First-principles data

Crystal; Space group; Case; Method; Remark; Result; experiment
Ruddlesden-Popper Sr2MoO4; -; at 4 GPa; LAK; -; mean density of states in a window of roughly ±0.2 eV centred on E_F 0.315 states/eV per atom; -
Ag2In; P63/mmc; -; GGA-PBE; -; mean density of states in a window of roughly ±0.2 eV centred on E_F 0.258 states/eV per atom; -
MnRuCo2Ni4; Pmm2; -; GGA-PBEsol; doubtful; mean density of states in a window of roughly ±0.2 eV centred on E_F 1.365 states/eV per atom; -
InP; P63/mmc; -; GGA-PBE; -; "mean density of states in a window of roughly ±0.2 eV centred on E_F 0.370 states/eV per atom; mean carrier speed at the Fermi energy 6.470 10⁵ m/s; polycrystalline shear modulus in the Voigt-Reuss-Hill approximation 23.62 GPa; E_VRH 63.80 GPa; energy relative to zinc blende 304.1 meV atom⁻¹; Voigt-Reuss-Hill Poisson ratio ν_VRH 0.351"; InP (F-43m): shear modulus = 33 GPa, Young's modulus = 89 GPa, Poisson's ratio = 0.36